Li2TaNbO6 [R3], neutral O vacancy (site 2 of 2), 40-atom cell by DFT (PBEsol) => average outward displacement of the defect's nearest neighbors 0.053 Å, maximum change in position of a host atom 0.129 Å
SnSi2Ge3 [P3m1], neutral Ge-on-Sn antisite, 24-atom cell by DFT (PBEsol) => average outward displacement of the defect's nearest neighbors -0.116 Å, maximum change in position of a host atom 0.143 Å
SnGeSeTe [R3m], neutral Ge-on-Te antisite, 28-atom cell by DFT (PBEsol) => average outward displacement of the defect's nearest neighbors -0.288 Å, maximum change in position of a host atom 0.288 Å
In2AlP3 (indium aluminum phosphide) [P3m1], neutral P vacancy defect (Vac(P)) (next to 3 Al and 1 In), 24 atoms/cell by DFT (PBE) => average outward displacement of the defect's nearest neighbors -0.085 Å, maximum change in position of a host atom 0.744 Å
intermetallic Lu2IrAgBi2 [R3m], neutral Bi vacancy defect (Vac(Bi)) (4-fold site), 24 atoms/cell by DFT (PBE) => average outward displacement of the defect's nearest neighbors -0.030 Å, maximum change in position of a host atom 0.168 Å
AlGa2AsSb2 [Imm2], neutral Sb on the As site (Sb(As)), 30 atoms/cell by DFT (PBE) => average outward displacement of the defect's nearest neighbors 0.146 Å, maximum change in position of a host atom 0.162 Å
ordered Hf0.5Zr0.5Se1.5Te0.5 [P3m1], neutral Hf vacancy defect (Vac(Hf)), 24 atoms/cell by r²SCAN+D3(BJ) => average outward displacement of the defect's nearest neighbors 0.115 Å, maximum change in position of a host atom 0.445 Å
InGaAlN3 [P3m1], neutral Ga-on-Al antisite (site 1 of 2), 36-atom cell by DFT (PBE) => average outward displacement of the defect's nearest neighbors 0.059 Å, maximum change in position of a host atom 0.059 Å
GeSi11 [Cm], neutral Si vacancy defect (Vac(Si)) (site 11 of 11), 36 atoms/cell by r2SCAN meta-GGA => average outward displacement of the defect's nearest neighbors -0.113 Å, maximum change in position of a host atom 0.146 Å
CsCl-type PdMn, neutral Mn vacancy defect (Vac(Mn)), 32 atoms/cell by r2SCAN meta-GGA => average outward displacement of the defect's nearest neighbors -0.059 Å, maximum change in position of a host atom 0.059 Å
ZrMoS4 (zirconium molybdenum sulfide) [P-6m2], neutral S vacancy defect (Vac(S)) (next to 3 Mo), 24 atoms/cell by PBE+D3(BJ) => average outward displacement of the defect's nearest neighbors 0.011 Å, maximum change in position of a host atom 0.236 Å
ordered In0.25Ga0.75Se [P3m1], neutral In vacancy defect (Vac(In)), 32-atom supercell at -1% (0001) epitaxial strain by PBE+D3(BJ) => average outward displacement of the defect's nearest neighbors 0.043 Å, maximum change in position of a host atom 1.191 Å
BaSr2O3 (barium strontium oxide) [P-3m1], neutral O vacancy defect (Vac(O)) (next to 6 Sr), 24 atoms/cell by DFT (PBEsol) => average outward displacement of the defect's nearest neighbors 0.091 Å, maximum change in position of a host atom 0.092 Å
ordered Mg0.6Zn0.4O [R-3m], neutral Zn vacancy defect (Vac(Zn)), 40 atoms/cell by DFT (PBE) => average outward displacement of the defect's nearest neighbors 0.089 Å, maximum change in position of a host atom 0.100 Å
ordered NbAs0.25P0.75 [Pmm2], neutral P vacancy defect (Vac(P)) (site 3 of 3), 32 atoms/cell by r2SCAN meta-GGA => average outward displacement of the defect's nearest neighbors 0.021 Å, maximum change in position of a host atom 0.060 Å
CsCl-type WTa, neutral W vacancy defect (Vac(W)), 32 atoms/cell by DFT (PBE) => average outward displacement of the defect's nearest neighbors -0.063 Å, maximum change in position of a host atom 0.063 Å
CoNiSi4 (cobalt nickel silicide) [R-3m], neutral Si vacancy defect (Vac(Si)) (4-fold site), 24 atoms/cell by DFT (PBEsol) => average outward displacement of the defect's nearest neighbors 0.022 Å, maximum change in position of a host atom 0.068 Å
SiGe [P3m1], neutral Si vacancy (site 1 of 3), under +1.5% of biaxial strain in the (0001) plane ({111} on the underlying cubic axes), 24-atom cell by DFT (PBEsol) => average outward displacement of the defect's nearest neighbors -0.137 Å, maximum change in position of a host atom 0.434 Å
ordered W0.25Mo0.75Te2 [P-6m2], neutral W on the Mo site (W(Mo)) (site 2 of 2), 36 atoms/cell by rVV10 => average outward displacement of the defect's nearest neighbors 0.002 Å, maximum change in position of a host atom 0.002 Å
spinel zinc gallate [Fd-3m], neutral Zn vacancy defect (Vac(Zn)), 28 atoms/cell by r2SCAN meta-GGA => average outward displacement of the defect's nearest neighbors 0.113 Å, maximum change in position of a host atom 0.123 Å
intermetallic Mo2CoAl [F-43m], neutral Mo vacancy defect (Vac(Mo)) (next to 4 Co and 4 Mo), 32 atoms/cell by DFT (PBE) => average outward displacement of the defect's nearest neighbors -0.050 Å, maximum change in position of a host atom 0.215 Å
ordered Hf0.25Zr0.75N [P-1], neutral N vacancy defect (Vac(N)) (next to 2 Hf and 4 Zr), 32 atoms/cell by DFT (PBEsol) => average outward displacement of the defect's nearest neighbors 0.058 Å, maximum change in position of a host atom 0.072 Å
Ga5AlSb6 (gallium aluminum antimonide) [P2], neutral Ga vacancy defect (Vac(Ga)) (site 3 of 3), 24 atoms/cell by DFT (PBEsol) => average outward displacement of the defect's nearest neighbors -0.309 Å, maximum change in position of a host atom 0.344 Å
Ba3HfTi2O9 (barium hafnium titanium oxide) [Cmm2], neutral O vacancy defect (Vac(O)) (next to 2 Hf), 30 atoms/cell by DFT (PBEsol) => average outward displacement of the defect's nearest neighbors 0.015 Å, maximum change in position of a host atom 0.056 Å
Hf2SSe3 [P3m1], neutral Se vacancy (site 6 of 6), 36-atom cell by PBE+D3(BJ) => average outward displacement of the defect's nearest neighbors 0.298 Å, maximum change in position of a host atom 0.321 Å
ThSbSe [P4/nmm], neutral Se vacancy defect (Vac(Se)), 24 atoms/cell by r2SCAN meta-GGA => average outward displacement of the defect's nearest neighbors 0.027 Å, maximum change in position of a host atom 0.070 Å
L12 Pd3Sc, neutral Pd vacancy defect (Vac(Pd)), 32 atoms/cell by DFT (PBEsol) => average outward displacement of the defect's nearest neighbors -0.033 Å, maximum change in position of a host atom 0.048 Å
ordered MoS1.5Se0.5 [P-3m1], neutral Mo vacancy defect (Vac(Mo)) (next to 6 S), 36 atoms/cell by PBE+D3(BJ) => average outward displacement of the defect's nearest neighbors 0.057 Å, maximum change in position of a host atom 0.101 Å
ordered Ge0.8125Si0.1875 [Cm], neutral Ge vacancy defect (Vac(Ge)) (site 1 of 10), 32 atoms/cell by DFT (PBEsol) => average outward displacement of the defect's nearest neighbors -0.282 Å, maximum change in position of a host atom 0.390 Å
ZrTi2N3 (zirconium titanium nitride) [P-3m1], neutral Zr on the Ti site (Zr(Ti)), 24 atoms/cell by r2SCAN meta-GGA => average outward displacement of the defect's nearest neighbors 0.057 Å, maximum change in position of a host atom 0.061 Å
A15 IrNb3, neutral Nb on the Ir site (Nb(Ir)), 32 atoms/cell by r2SCAN meta-GGA => average outward displacement of the defect's nearest neighbors 0.021 Å, maximum change in position of a host atom 0.021 Å
ordered Mg0.5Zn0.5O [P3m1], neutral Zn vacancy defect (Vac(Zn)), 36 atoms/cell by DFT (PBE) => average outward displacement of the defect's nearest neighbors 0.238 Å, maximum change in position of a host atom 0.285 Å